First-principles data

r2SCAN ΔSCF on r2SCAN+rVV10 geometries gives a C atom (bonded to 3 H and C; one of 2 alike) of intact adsorbed acetylacetone (enol) on hydroxylated m-HfO₂(1̄11) with terminal and bridging OH coverages of 2.3 and 2.3 nm⁻² (coverage 0.76 per nm²) (remark: not checked against measurements; at best metastable, as a reacted form is lower; a bond of the surface opens) a core-level C 1s binding-energy shift (relative to C bonded to 3 H and C in gaseous Hacac, a mean over 2 such atoms) of -1.40 eV, an initial-state part of the C 1s shift (relative to C bonded to 3 H and C in gaseous Hacac, a mean over 2 such atoms) of -0.26 eV and a final-state (screening) part of the C 1s shift (relative to C bonded to 3 H and C in gaseous Hacac, a mean over 2 such atoms) of -1.14 eV. RPBE ΔSCF on r2SCAN+rVV10 geometries gives a C atom (bonded to 3 H and F) of intact adsorbed CH3F on bare Mo(110) (coverage 0.89 per nm²) (remark: not checked against measurements) a core-level C 1s binding-energy shift (relative to C bonded to 3 H and F in gaseous CH3F, after adding the adsorbate-free surface's work function) of -2.14 eV. r2SCAN ΔSCF on r2SCAN+rVV10 geometries predicts that a C atom (in C10H14IrO4; bonded to H and 2 C; C-C 1.40 to 1.42 Å) of the adsorbed product of the step O-H* + Ir(acac)3 → O-Ir(acac)2* + Hacac on hydroxylated α-Al2O3(0001), with 15.3 bridging OH per nm² (coverage 0.73 per nm²) (remark: not checked against measurements; the product may have lower forms) has a core-level C 1s binding-energy shift (relative to C bonded to H and 2 C in gaseous Ir(acac)3) of -1.61 eV, an initial-state part of the C 1s shift (relative to C bonded to H and 2 C in gaseous Ir(acac)3) of -0.98 eV and a final-state (screening) part of the C 1s shift (relative to C bonded to H and 2 C in gaseous Ir(acac)3) of -0.63 eV. HSE06 ΔSCF on r2SCAN+rVV10 geometries predicts that a C atom (bonded to 3 H and C; one of 4 alike) of intact adsorbed Zr(NEtMe)4 on dehydrated amorphous SiO₂ surface exposing strained silicon atoms and bearing 1.4 free OH groups per square nanometer (coverage 0.69 per nm²) (remark: not checked against measurements; one small patch, and a learned potential made the glass; the surface is metastable, as it has a lower form; at best metastable, as a reacted form is lower) has a core-level C 1s binding-energy shift (relative to C bonded to 3 H and C in gaseous Zr(NEtMe)4) of 0.09 eV. PBEsol ΔSCF on r2SCAN+rVV10 geometries predicts that a C atom (bonded to 2 H and 2 F) of intact adsorbed CH2F2 on O-precovered Ru(0001) (0.25 ML, hcp sites, 2×2) (coverage 0.99 per nm²) (remark: not checked against measurements) has a core-level C 1s binding-energy shift (relative to C bonded to 2 H and 2 F in gaseous CH2F2, after adding the adsorbate-free surface's work function) of -1.95 eV. r2SCAN ΔSCF on r2SCAN+rVV10 geometries predicts that a C atom (in C12H9Co2O6; bonded to O and Co; C-O 1.23 Å, C-Co 1.66 Å) of reacted dicobalt hexacarbonyl tert-butylacetylene (split into C12H9Co2O6 (on N and Si) and H (on N)) on bare β-Si3N4(0001) (coverage 0.67 per nm²) (remark: not checked against measurements; the surface is metastable, as it has a lower form; other products may be lower; less sure, as electrons probably drifted into a level that the hole pulls down) has a core-level C 1s binding-energy shift (relative to C bonded to O and Co in gaseous CCTBA, a mean over 6 such atoms) of -1.37 eV and a final-state (screening) part of the C 1s shift (relative to C bonded to O and Co in gaseous CCTBA, a mean over 6 such atoms) of -2.19 eV. PBEsol ΔSCF on r2SCAN+rVV10 geometries gives a C atom (bonded to H and 2 O) of intact adsorbed HCOOH on bare Si0.5Ge0.5(100), with buckled dimers (p(2×2)) (coverage 0.82 per nm²) (remark: not checked against measurements; one random arrangement of the alloy; less sure, as electrons probably drifted into a level that the hole pulls down) a core-level C 1s binding-energy shift (relative to C bonded to H and 2 O in gaseous HCOOH) of -2.72 eV. PBEsol ΔSCF on r2SCAN+rVV10 geometries predicts that a C atom (bonded to 2 H, C and S) of intact adsorbed EtSH on fluorinated ZnO(101̄0) (wurtzite) with F at 11.9 per nm² (coverage 0.75 per nm²) (remark: not checked against measurements; the surface is metastable, as it has a lower form; a bond of the surface opens) has a core-level C 1s binding-energy shift (relative to C bonded to 2 H, C and S in gaseous EtSH) of 0.63 eV. HSE06 ΔSCF on r2SCAN+rVV10 geometries gives a C atom (in C2H6In; bonded to 3 H and In, and to Al of the surface) of reacted InMe3 (split into C2H6In (on Al and F) and CH3 (on Al)) on AlN (0001) face with adsorbed fluorine (F/top-layer Al atomic ratio = 0.75) (coverage 1.00 per nm²) (remark: not checked against measurements; the slab has an unscreened polarization field; other products may be lower) a core-level C 1s binding-energy shift (relative to C bonded to 3 H and In in gaseous InMe3) of 1.17 eV. PBEsol ΔSCF on r2SCAN+rVV10 geometries predicts that a C atom (bonded to 3 H and N; one of 6 alike) of intact adsorbed ZrCp(NMe2)3 on bare GaAs(110) (coverage 0.74 per nm²) (remark: not checked against measurements) has a core-level C 1s binding-energy shift (relative to C bonded to 3 H and N in gaseous ZrCp(NMe2)3) of -0.22 eV. r2SCAN ΔSCF on r2SCAN+rVV10 geometries gives a C atom (in CH3AlCl; bonded to 3 H and Al) of reacted AlMe2Cl (split into CH3AlCl (on Cu and O) and CH3O (with O from the slab, with no bond to the surface)) on clean Cu₂O(111) slab (coverage 0.81 per nm²) (remark: not checked against measurements; another termination may be more stable; the surface is metastable, as it has a lower form; other products may be lower) a core-level C 1s binding-energy shift (relative to C bonded to 3 H and Al in gaseous AlMe2Cl) of -0.87 eV, an initial-state part of the C 1s shift (relative to C bonded to 3 H and Al in gaseous AlMe2Cl) of 0.39 eV and a final-state (screening) part of the C 1s shift (relative to C bonded to 3 H and Al in gaseous AlMe2Cl) of -1.26 eV. r2SCAN ΔSCF on r2SCAN+rVV10 geometries gives a C atom (in C5H7O2; bonded to H and 2 C) of reacted acetylacetone (enol) (split into C5H7O2 (on Y) and H (on O)) on bare (111) slab of bixbyite-phase Y₂O₃ (coverage 0.52 per nm²) (remark: not checked against measurements; other products may be lower) a core-level C 1s binding-energy shift (relative to C bonded to H and 2 C in gaseous Hacac) of -0.76 eV, an initial-state part of the C 1s shift (relative to C bonded to H and 2 C in gaseous Hacac) of 0.47 eV and a final-state (screening) part of the C 1s shift (relative to C bonded to H and 2 C in gaseous Hacac) of -1.23 eV. r2SCAN ΔSCF on r2SCAN+rVV10 geometries gives a C atom (bonded to 3 H and Si; one of 2 alike) of intact adsorbed SiMe2(NMe2)2 on pristine Cu(100) (coverage 0.99 per nm²) (remark: not checked against measurements; the hole is probably overscreened in this small cell) a core-level C 1s binding-energy shift (relative to C bonded to 3 H and Si in gaseous SiMe2(NMe2)2, after adding the adsorbate-free surface's work function) of -0.12 eV and a final-state (screening) part of the C 1s shift (relative to C bonded to 3 H and Si in gaseous SiMe2(NMe2)2, after adding the adsorbate-free surface's work function) of -1.92 eV. PBEsol ΔSCF on r2SCAN+rVV10 geometries gives a C atom (in C12H30MoN4; bonded to N and 3 C; one of 2 alike) of reacted Mo(NtBu)2(NMe2)2 (split into C10H24MoN3 (on W) and C2H6N (on W)) on pristine W(110) (coverage 0.67 per nm²) (remark: not checked against measurements; other products may be lower) a core-level C 1s binding-energy shift (relative to C bonded to N and 3 C in gaseous Mo(NtBu)2(NMe2)2, after adding the adsorbate-free surface's work function) of -0.25 eV. PBEsol ΔSCF on r2SCAN+rVV10 geometries gives a C atom (in C6H18N3Si; bonded to 3 H and N; C-N 1.45 Å) of reacted SiH(NMe2)3 (split into C6H18N3Si (on Ir) and H (on Ir)) on bare Ir(111) (coverage 0.98 per nm²) (remark: not checked against measurements; other products may be lower; the hole is probably overscreened in this small cell) a core-level C 1s binding-energy shift (relative to C bonded to 3 H and N in gaseous SiH(NMe2)3, after adding the adsorbate-free surface's work function) of 0.13 eV. r2SCAN ΔSCF on r2SCAN+rVV10 geometries gives a C atom (in C7H6O; bonded to H and 2 C; one of 5 alike) of reacted benzaldehyde (inserted into a surface Si-Si bond) on (2×1)-reconstructed Si(100) surface with one Si–OH and one Si–H per dimer, all Si–OH on the same side of the row (coverage 0.85 per nm²) (remark: not checked against measurements; the surface is metastable, as it has a lower form; other products may be lower) a core-level C 1s binding-energy shift (relative to C bonded to H and 2 C in gaseous benzaldehyde, a mean over 5 such atoms) of -1.74 eV, an initial-state part of the C 1s shift (relative to C bonded to H and 2 C in gaseous benzaldehyde, a mean over 5 such atoms) of -0.57 eV and a final-state (screening) part of the C 1s shift (relative to C bonded to H and 2 C in gaseous benzaldehyde, a mean over 5 such atoms) of -1.17 eV. r2SCAN ΔSCF on r2SCAN+rVV10 geometries predicts that a C atom (in C2H7O3Ti; bonded to 3 H and O; one of 2 alike) of the adsorbed product of the step O-Ti(OMe)3* + H2O → O-Ti(OH)(OMe)2* + MeOH (earlier: Ti(OMe)4 monomer binds at O-H and loses OMe as MeOH) on surface-hydroxylated anatase TiO₂(001) (4.7 OH_t/nm²) (coverage 0.78 per nm²) (remark: not checked against measurements; the real surface's full reconstruction is left out; the product may have lower forms) has a core-level C 1s binding-energy shift (relative to C bonded to 3 H and O in gaseous Ti(OMe)4) of -0.35 eV, an initial-state part of the C 1s shift (relative to C bonded to 3 H and O in gaseous Ti(OMe)4) of 0.73 eV and a final-state (screening) part of the C 1s shift (relative to C bonded to 3 H and O in gaseous Ti(OMe)4) of -1.08 eV. PBEsol ΔSCF on r2SCAN geometries gives a silicon-on-carbon antisite adjacent to substitutional vanadium on the silicon site in 4H-silicon carbide (4H polytype, charge +3, on the C site with 4 Si at 1.88 to 1.90 Å, atom: C with 4 Si at 1.92 to 1.99 Å and 1 V at 2.08 Å, 2.1 Å from the defect) (remark: such values missed their lab check) a core-level C 1s binding-energy shift (relative to the same site in the perfect crystal) of 1.84 eV and a core-level C 1s binding-energy shift (relative to the mean over C's sites in the perfect crystal) of 1.82 eV. r2SCAN ΔSCF on r2SCAN+rVV10 geometries gives a C atom (bonded to 3 H and C; one of 2 alike) of intact adsorbed iPrOH on TiSi₂(001) (Strukturbericht C54, clean surface) (coverage 0.64 per nm²) (remark: not checked against measurements; the thin slab distorts; the surface is metastable, as it has a lower form; the hole is probably overscreened in this small cell) a core-level C 1s binding-energy shift (relative to C bonded to 3 H and C in gaseous iPrOH, a mean over 2 such atoms, after adding the adsorbate-free surface's work function) of -0.67 eV and a final-state (screening) part of the C 1s shift (relative to C bonded to 3 H and C in gaseous iPrOH, a mean over 2 such atoms, after adding the adsorbate-free surface's work function) of -1.71 eV. RPBE ΔSCF on r2SCAN+rVV10 geometries gives a C atom (in C6H18HfN3; bonded to 3 H and N; C-N 1.47 Å; one of 5 alike) of the adsorbed product of the step Hf(NMe2)4 → Hf(NMe2)3* + NMe2* on pristine Ta(110) (coverage 0.81 per nm²) (remark: not checked against measurements; the product may have lower forms) a core-level C 1s binding-energy shift (relative to C bonded to 3 H and N in gaseous Hf(NMe2)4, a mean over 8 such atoms, after adding the adsorbate-free surface's work function) of -0.54 eV. r2SCAN ΔSCF on r2SCAN+rVV10 geometries predicts that a C atom (in C2H5O; bonded to 2 H, O and C) of reacted EtOH (split into C2H5O (on C) and H (on C)) on bare diamond(100), with symmetric dimers (2×1) (coverage 0.99 per nm²) (remark: not checked against measurements; other products may be lower) has a core-level C 1s binding-energy shift (relative to C bonded to 2 H, O and C in gaseous EtOH) of -0.70 eV, an initial-state part of the C 1s shift (relative to C bonded to 2 H, O and C in gaseous EtOH) of 1.06 eV and a final-state (screening) part of the C 1s shift (relative to C bonded to 2 H, O and C in gaseous EtOH) of -1.76 eV. RPBE ΔSCF on r2SCAN+rVV10 geometries predicts that a C atom (in CH3Cl2Si; bonded to 3 H and Si) of reacted SiMeCl3 (split into CH3Cl2Si (on Ti) and Cl (on Ti)) on clean TiN(100) slab (coverage 0.86 per nm²) (remark: not checked against measurements; other products may be lower; the hole is probably overscreened in this small cell; a charge-transfer final state, so the main line may lie higher) has a core-level C 1s binding-energy shift (relative to C bonded to 3 H and Si in gaseous SiMeCl3, after adding the adsorbate-free surface's work function) of -3.61 eV. RPBE ΔSCF on r2SCAN+rVV10 geometries predicts that a C atom (in CO; bonded to O, and to 3 Pt of the surface; one of 2 alike) of the adsorbed product of the step Co(C5H5)(CO)* → Co(C5H5)* + CO* (earlier: CoCp(CO)2 dissociates at its bond to CO) on bare Pt(111) (coverage 0.94 per nm²) (remark: not checked against measurements; the program warned about the relaxation's electronic state; the product may have lower forms) has a core-level C 1s binding-energy shift (relative to C bonded to O and Co in gaseous CoCp(CO)2, after adding the adsorbate-free surface's work function) of -1.30 eV.